Calculations on 6H-A phase of NiBa3Sb2O9 with r2SCAN yield an E_form of -2.3 eV per atom. With r2SCAN, we obtain for In2Nb3C (P4132, no. 213) a K0 of 181 GPa. With HSE06, we obtain for Sr2Se3 (P-1) a calculated electronic band gap of 1.9 eV. Calculations on GaFe3Si2 (P6/mmm, no. 191) with r²SCAN+rVV10 yield a largest atomic magnetic moment of 2.00 μ_B, a spontaneous magnetization of 0.00 T, an unsigned degree of spin polarisation at EF of 0.00 % and a min(E_non-FM) − EFM of -43 meV per magnetic atom. With r2SCAN, we obtain for AlSe2H (Pm, no. 6) an E_form of -0.6 eV per atom. With r²SCAN+rVV10, we obtain for MnCd4Te5 (I-4, no. 82) a mass per unit volume of 5.60 g cm⁻³, an energy relative to competing phases of 7 meV/atom and an E_coh per atom of 2.65 eV per atom. Calculations on YBi(BO3)2 (R-3) with HSE06 yield a calculated direct gap Eg^dir of 5.27 eV and a calculated band gap including spin-orbit coupling of 4.32 eV. Calculations on AlPt4Fe3 (Pmmm, no. 47) with r2SCAN yield a mean atomic volume of 14 Å3/atom.